Computed values

BeCd5Te6 in P3m1, +2.4% biaxial strain in the (11-20) plane, other dimensions held
functional: r2SCAN meta-GGA
average nearest-neighbour interatomic distance: 2.778 Å
shortest Cd–neighbor distance in the first coordination shell: 2.851 Å
distance from Cd to its farthest first-shell neighbor: 2.891 Å

Mn3Co4Si in No. 139
functional: DFT-LDA
N(E) within ~0.2 eV of EF: 0.632 states/eV per atom
degree of spin polarisation around EF: 75.93 %
maximum atom-resolved spin moment: 2.594 μB

TiCrAs in No. 189
functional: PBEsol+DMFT
largest lasting magnetic moment of any d shell in the paramagnetic regime: 0.391 μB
maximum short-time (τ = 0) d-shell moment: 2.013 μB
quasiparticle mass renormalisation: 1.363

V8Ru3Pd in No. 123
functional: BLYP
N(E) within ~0.4 eV of EF: 1.042 states/eV per atom
degree of spin polarisation around EF: 0.79 %
maximum atom-resolved spin moment: 0.084 μB

MoAl2 in No. 139, in the CoAl2 lattice
functional: DFT-LDA
N(E) within ~0.2 eV of EF: 0.759 states/eV per atom
mean carrier speed at the Fermi energy: 3.471 10⁵ m/s

Ta7Zn6 in No. 166
functional: r2SCAN meta-GGA
calculated band gap: 0.00 eV

ScOs2 in No. 227
functional: DFT (PBEsol)
bulk modulus B0: 251 GPa

HfZnBi in No. 139, shear strain of +4.5% between the [110] and [001] directions
functional: r2SCAN meta-GGA
average nearest-neighbour interatomic distance: 2.905 Å
shortest Hf–neighbor distance in the first coordination shell: 2.891 Å
distance from Hf to its farthest first-shell neighbor: 3.148 Å

Hg2STe in No. 160
functional: rev-vdW-DF2
wavenumber of the lowest-lying optical phonon at the Brillouin zone centre (negative if imaginary): 10.05 1/cm

TiSn3SSe7 in P3m1, +0.75% biaxial strain in the (0001) plane
functional: PBEsol0
calculated minimum direct band gap: 1.597 eV

Ti3Co4 in I4/mmm
functional: PET-OMat-S (machine-learned potential)
remark: without LO-TO splitting
maximum zone-center phonon frequency (no LO-TO splitting): 272 1/cm

Pb2H3Cl in P-3m1
functional: HSE06 hybrid DFT
remark: doubtful: it includes the strain energy of another functional's geometry
formation energy: 0.08 eV per atom